Computed values

nearest-neighbor N_Se–N_Se pair on opposite sides of a free-standing 2H-WSe₂ monolayer by r2SCAN+rVV10 (remark: not checked against measurements) -> formation energy of the neutral defect relative to gas-phase N₂ and solid Se 2.49 eV
gaseous InBr3(PMe3), name: tribromo(trimethylphosphine)indium by PBE0-D3(BJ)//ωB97X-D3(BJ) (remark: not checked against measurements) -> IE_v 9.08 eV, IE_ad (cation made up of loosely associated fragments) 8.61 eV, EA_ad 1.49 eV, negative-ion vertical detachment energy 2.61 eV
elementary step *AlH(Me-amd) → *AlH + *Me-amd on Ir(111), Me-amd: N,N'-dimethylacetamidinate by r2SCAN+rVV10//rev-vdW-DF2 (remark: the same calculation in rev-vdW-DF2 missed its lab check; a bond is so stretched that an adsorbate may be little more than its pieces) -> E_TS − E_IS, with the adsorbed reactant as initial state 0.73 eV
reaction cyclo[CCCHCHCHCH]* → CCHCHCHCHC* on Si-terminated TiSi(210) (axes b < c < a) by rev-vdW-DF2 (remark: not checked against measurements) -> Δ_rE for separately adsorbed species -0.08 eV
polar Pca2₁ Hf₀.₅Zr₀.₅O₂ containing Mn on 3.12% of cation sites together with compensating O-site vacancies on 1.56% of O sites, zero pressure, one Zr₁₆Hf₁₅MnO₆₃ SQS by r2SCAN+rVV10 -> mean static k value at fixed strain 22.9, long-axis (a) static dielectric constant, strain-clamped 20.0, static relative permittivity ε_r along the b axis at constant strain 24.2, polar-axis (c) static dielectric constant, strain-clamped 24.5
gaseous n-C3F7, name: heptafluoropropyl radical by ωB97X-D3(BJ) -> lowest spin population on an individual carbon atom from Hirshfeld analysis 0.03, highest C Hirshfeld spin population 0.65
cuprite dicopper oxide, Hᵢ center, lowest-energy configuration for each charge state by HSEsol (remark: not checked against measurements) -> lowest diagonal component of the elastic dipole tensor in its principal axes, for charge state +1 and a Fermi level at the valence band edge (positive if it swells the crystal) 4.1 eV, elastic dipole tensor, middle principal component, q = +1, E_F at VBM, positive if the defect expands the lattice 5.1 eV, maximum principal elastic dipole, charge +1, E_F − E_VBM = 0 (positive for expansion) 5.7 eV
a-InGaZnO₄ at a low density of 5.53 g/cm³, In atom (with a share of the trapped electrons; neighbours O at 2.18, 2.28 and 2.42 Å; nearest metal Ga at 3.05 Å; 3.42 Å from the defect) at interstitial H (charge -1; as a hydroxyl; nearest metals Zn at 2.4 Å, Zn at 2.5 Å, Zn at 2.6 Å, In at 3.3 Å and Ga at 3.4 Å) by LAK on r2SCAN geometries (remark: such values missed their lab check, which had only other elements; a learned potential made the glass; it may ionize in a larger cell; metals trap two of the electrons, and in HSE06 such forms are almost never as stable as charge +1; includes a lasting rearrangement of the glass) -> QCC C_Q for In-115 -230 MHz, EFG asymmetry parameter η 0.51
AlN(0001), with NH2 on three in four of the top Al atoms and NH3 on the rest, carrying the product of N-H* + MoOCl4 → N-MoOCl3* + HCl, reaction MoOCl3* + H2 → MoHCl3(OH)*, 1.00 nm² cell, gas at 10 Pa by transition-state theory on HSE06-D3(BJ)//r2SCAN+rVV10 (remark: not checked against measurements; the polar slab has an unscreened field; the precursor's own reaction is doubtful; the reference surface relaxed to a lower form; with estimated vibrations) -> log10 of the first-order rate constant for reaction of the adsorbed species, in s⁻¹, at 250 °C -10.3
Al(acac)(CH₃)₂* → Al(CH₃)₂* + acac* on the Al/Sc-terminated Al₃Sc(111) surface, acac: acetylacetonate by RPBE//rev-vdW-DF2 (remark: an earlier saddle may be higher) -> E_TS relative to the gas-phase reactant 0.93 eV
breakdown of CF₃C(O)₂CHC(CF₃)O already adsorbed on rhodium (211) into CHC(CF₃)O* and CF₃C(O)O* by harmonic transition-state theory on RPBE//rev-vdW-DF2 -> 200 °C forward rate constant, log10(k/s⁻¹) 13.0, 300 °C forward rate constant, log10(k/s⁻¹) 13.1, 400 °C forward rate constant, log10(k/s⁻¹) 13.1, log10 of the reverse rate constant in s⁻¹ at 300 °C, per site at unit coverages -7.5
amorphous mixed oxide of indium, gallium and zinc in the atomic proportions 5:1:6, O atom (bonded to 2 In and 1 Zn at 1.91 to 2.09 Å), quenched structure 4, no defects by r2SCAN with semicore states (remark: such values missed their lab check; a learned potential made the glass) -> NQCC C_Q for ¹⁷O 5.17 MHz